RbCaTaO4 (R-3) | r2SCAN, of the electrons alone, at long wavelengths | index of refraction (n): 1.616 | refractive index anisotropy (Δn): 0.003
LiW2N4H3 (R3m) | vdW-DF3-opt2 | average volume per atom: 8.3 Å³/atom
HgTl$_{3}$Bi (I4mm) | r2SCAN+rVV10, at 300 K with vibrations | mean atomic volume at room temperature (r²SCAN, lattice vibrations included): 29.86 Å³/atom
CaMgTi2O6 (P42mc) | r2SCAN | net magnetization: 0.00 Bohr magnetons per atom